Simulation summary

Within r²SCAN, trigonal La2Rh3PtIn2 in P3m1 is found to have a Rh–In nearest-neighbor distance of 2.73 Å, a Pt–In nearest-neighbor distance of 2.75 Å and a La–Rh nearest-neighbor distance of 3.02 Å.

tetragonal HfZrIr6 in P4/mmm was studied in r²SCAN, where its minimum Ir–Ir interatomic distance equals 2.78 Å, its Hf–Ir nearest-neighbor distance equals 2.79 Å and its Zr–Ir nearest-neighbor distance equals 2.79 Å.

MgHfAgIn in P4mm was studied in r²SCAN, where its Mg–Ag nearest-neighbor distance equals 2.82 Å, its Hf–Ag nearest-neighbor distance equals 2.97 Å and its Hf–In nearest-neighbor distance equals 3.09 Å.

LaPdZnGe2 in I-4m2 was studied in r²SCAN, where its minimum Ge–Ge interatomic distance equals 2.52 Å, its Pd–Ge nearest-neighbor distance equals 2.55 Å, its Zn–Ge nearest-neighbor distance equals 2.55 Å and its La–Ge nearest-neighbor distance equals 3.27 Å.

Within r2SCAN+rVV10, orthorhombic CuAsSe2 in Pnma is found to have a Cu–Se nearest-neighbor distance of 2.37 Å and an As–Se nearest-neighbor distance of 2.40 Å.

Al(SeO3)2·2H2O in P21/c was studied in r2SCAN+rVV10, where its H–O nearest-neighbor distance equals 0.99 Å, its Se–O nearest-neighbor distance equals 1.68 Å and its Al–O nearest-neighbor distance equals 1.87 Å.

rhombohedral Ga2(TeO3)3·3H2O in R3c was studied in r²SCAN, where its H–O nearest-neighbor distance equals 0.98 Å, its Te–O nearest-neighbor distance equals 1.88 Å and its Ga–O nearest-neighbor distance equals 1.92 Å.

Sc3MgNi2 in P4/mmm was studied in r²SCAN, where its Sc–Ni nearest-neighbor distance equals 2.69 Å and its minimum Mg–Mg interatomic distance equals 3.16 Å.

SrPd2In in Pmmn was studied in r²SCAN, where its Pd–In nearest-neighbor distance equals 2.70 Å and its Sr–Pd nearest-neighbor distance equals 3.13 Å.

Within r2SCAN+rVV10, rhombohedral La5Y3P8 in R-3m is found to have an Y–P nearest-neighbor distance of 2.90 Å and a La–P nearest-neighbor distance of 2.96 Å.

Within r²SCAN, orthorhombic Sc2CO in Pmmn is found to have a Sc–C nearest-neighbor distance of 2.20 Å and a Sc–O nearest-neighbor distance of 2.28 Å.

Within r²SCAN, CuMnSn2Se5 in Cmc21 is found to have a Cu–Se nearest-neighbor distance of 2.36 Å, a Mn–Se nearest-neighbor distance of 2.51 Å and a Sn–Se nearest-neighbor distance of 2.70 Å.